Calculated properties

Task: estimate the B3LYP-D4/C-PCM with no outer waters result for [GeF2(H2O)](aq) (singlet, trigonal-pyramidal structure).
Answer: highest ν_harm 3778 cm-1

Task: estimate the B3LYP-D4/C-PCM with no outer waters result for aqueous-phase [Ag(C3H4N2)2]+ (linear, singlet, ligand bound by 2 ring N, protonated at ring N ×2; ligand, in any protonation state: pyrazole).
Answer: highest ν_harm 3601 cm-1

Q: What does B3LYP-D4/C-PCM with no outer waters give for aqueous [NiI2(H2O)4] (octahedral, triplet)?
A: The highest ν_harm is 3806 cm-1.

Q: What does B3LYP-D4/C-PCM with no outer waters give for [Zr(C7H3NO4)(OH)2(H2O)2](aq) (pentagonal bipyramidal, singlet, ligand bound by 2 carboxyl O and 1 ring N; ligand, in any protonation state: dipicolinate)?
A: The highest ν_harm is 3834 cm-1.

Task: estimate the B3LYP-D4/C-PCM with no outer waters result for aqueous [Hf(C6H4O2)2(OH)2]²⁻ (distorted octahedral, singlet, ligand bound by 4 phenolic O; ligand, in any protonation state: catecholate).
Answer: highest ν_harm 3842 cm-1

Task: estimate the B3LYP-D4/C-PCM with no outer waters result for the [Ni(C2H8N2)3]2+ cation in aqueous media (octahedral, triplet, ligand bound by 6 amine N; ligand, in any protonation state: ethylenediamine).
Answer: highest ν_harm 3559 cm-1

Q: What does B3LYP-D4/C-PCM with no outer waters give for aqueous [Ba(C6H4O2)(OH)(H2O)6]⁻ (distorted capped square antiprismatic, singlet, ligand bound by 2 phenolic O; ligand, in any protonation state: catecholate)?
A: The highest ν_harm is 3849 cm-1.

Q: What does B3LYP-D4/C-PCM with no outer waters give for the [Ru(HO2)2(H2O)4]2+ cation in aqueous media (octahedral, triplet, ligand bound by 2 O, protonated at O ×2; ligand, in any protonation state: peroxide) (remark: a ligand is largely a radical, so the oxidation state is only formal)?
A: The highest ν_harm is 3787 cm-1.

Task: estimate the B3LYP-D4/C-PCM with no outer waters result for the [Hg(C2H7NO)2]2+ cation in aqueous media (roughly seesaw, singlet, ligand bound by 2 alcohol OH and 2 amine N, protonated at coordinated alcohol O ×2; ligand, in any protonation state: ethanolamine).
Answer: highest ν_harm 3791 cm-1

Q: What does B3LYP-D4/C-PCM with no outer waters give for [Ru(H2PO4)3(H2O)3](aq) (octahedral, doublet, ligand bound by 3 phosphoryl O, protonated at phosphoryl O ×6; ligand, in any protonation state: phosphate)?
A: The highest ν_harm is 3784 cm-1.

Task: estimate the B3LYP-D4/C-PCM with no outer waters result for aqueous [V(C2O4)(H2O)4]⁺ (octahedral, triplet, ligand bound by 2 carboxyl O; ligand, in any protonation state: oxalate).
Answer: highest ν_harm 3808 cm-1

Task: estimate the B3LYP-D4/C-PCM with no outer waters result for aqueous [Pt(C2O4)(OH)2(H2O)2] (octahedral, singlet, ligand bound by 2 carboxyl O; ligand, in any protonation state: oxalate).
Answer: highest ν_harm 3762 cm-1